a-GaZnO (Ga:Zn = 1:2), O atom (bonded to 2 Ga and 1 Zn at 1.84 to 1.95 Å) (the higher in coupling of 2 such), defect-free, quenched sample 4
functional: LAK on r²SCAN geometries
remark: such values missed their lab check; a learned potential made the glass
C_Q(¹⁷O): 5.84 MHz

monoclinic hafnia, Nb-Sr pair (Nb_Hf–Sr_Hf), charge -2, spin 1/2, about C1 symmetry, nucleus: Hf with 7 O at 2.04 to 2.25 Å, 3.55 Å from the atom with the most spin
functional: r²SCAN on HSE06 geometries
remark: hardly checked against measurements for such a metal; the isotropic part lacks core polarization
isotropic component of the ¹⁷⁷Hf hyperfine tensor: 5.83 MHz
¹⁷⁷Hf dipolar HFC A_dip (A∥ = A_iso + 2A_dip): 0.24 MHz